Calculated properties

Task: estimate the DFT-HSE06 result for Sn on S's site in free-standing monolayer 2H-MoS2.
Answer: equilibrium charge state at midgap 0.00 e, highest stable charge state 1 e and most negative stable charge state -1 e

Task: estimate the r²SCAN+rVV10 result for Be on B's site in free-standing monolayer h-BN.
Answer: equilibrium charge state at midgap -1 e

Q: What does r²SCAN+rVV10 give for a vacancy of Se beside a vacancy of Se across the layer in free-standing monolayer 2H-MoSe2?
A: The equilibrium charge state at midgap is 0.00 e.

Q: What does dielectric-dependent range-separated hybrid r²SCAN give for interstitial Se inside the layer in free-standing monolayer 2H-WSe2?
A: The equilibrium charge state at midgap is 0.00 e, the highest stable charge state is 2 e and the most negative stable charge state is -1 e.

Q: What does DFT-HSE06 give for free-standing 2H-MoTe₂ monolayer with C at the Te site?
A: The equilibrium charge state at midgap is 0.00 e, the highest stable charge state is 0.00 e and the most negative stable charge state is -1 e.

Task: estimate the dielectric-dependent range-separated hybrid r²SCAN result for an adatom of F on free-standing monolayer 1T-HfS2.
Answer: equilibrium charge state at midgap -1 e, highest stable charge state 1 e and most negative stable charge state -1 e